{"formula": "triclinic cobalt metavanadate", "case": "(110) surface plane, outermost layer O, subsurface a half-occupied layer of O, O, V and V₂O₂, from the bulk band edges", "xc": "r2SCAN+U", "ionization energy [eV]": 8.11}
{"formula": "NiSi₆₄", "sg": "P-43m", "case": "(100) surface plane, outermost layer NiSi₈, subsurface 8 Si, from the bulk band edges", "xc": "HSE06 hybrid DFT", "ionization energy [eV]": 5.20}
{"formula": "Ba₃MoO₆", "sg": "C2/m", "case": "(11-1) surface plane, outermost layer O, subsurface BaMoO₂, from the bulk band edges", "xc": "HSE06 hybrid DFT", "ionization energy [eV]": 5.74}
{"formula": "spinel magnesium indium oxide", "case": "(311) surface plane, outermost layer a half-occupied layer of In, subsurface 3 O, from the bulk band edges", "xc": "r2SCAN meta-GGA", "ionization energy [eV]": 6.65}